* CsCl-type CsBr (Pm-3m, no. 221), -0.8% biaxial strain in the (110) plane: HSE calculated direct band gap 5.538 eV, energy difference ΔE with respect to the unstrained lattice 0.443 meV per atom, half-trace of the in-plane stress tensor (compression negative) -0.208 GPa; vs experimental value: unstrained CsBr (CsCl type, Pm-3m): band gap = 7.3 eV (mostly low-temperature values)
* Ca₂Nb₂Ni₁₁Pd (I4/mmm, no. 139): SevenNet-0 (machine-learned potential) volume per atom 13.7 Å3/atom
* In6Al2O (Fm-3m): HSE12s calculated VBM–CBM gap 0.00 eV
* HfV₂C₂ (Immm, no. 71): GGA-PBEsol volume per atom 11.8 Å3/atom
* SrZn2InGe (I4mm): PET-OMAD-S (machine-learned potential) C44 20.98 GPa, Voigt-Reuss-Hill Poisson ratio ν_VRH 0.301, speed of sound (longitudinal, polycrystalline) 3.704 km/s, transverse wave speed c_T in a polycrystalline solid 1.978 km/s, Debye temperature from elastic constants 236.7 K
* Hf₃Mn₄Al (R-3m, no. 166): GGA-PBEsol density of states N(E) averaged over approximately E_F ± 0.2 eV 0.968 states/eV per atom, spin polarization P close to the Fermi level -73.81 %, polycrystalline shear modulus in the Voigt-Reuss-Hill approximation 71.58 GPa, Hill-averaged Young's modulus 187.5 GPa, C11 256.7 GPa, C12 117.0 GPa
* Ta₄VFe (C2/m, no. 12): r²SCAN (remark: doubtful) total magnetic moment per atom 0.05 μB per atom
* Y3BiO6 (R-3): r²SCAN electron effective mass 2.84 m0
* C₃Si (Pmma, no. 51): GGA-PBEsol volume per atom 8.0 Å3/atom
* Ca2Mo2NO5 (P4/mmm): HSE ΔH_f -2.07 eV atom⁻¹
* Y₄PtAl₃ (Pmm2, no. 25): WC density of states N(E) averaged over approximately E_F ± 0.2 eV 0.851 states/eV per atom
* TiFe2Al (Fm-3m): PET-OMat-S (machine-learned potential) volume per atom 12.3 Å3/atom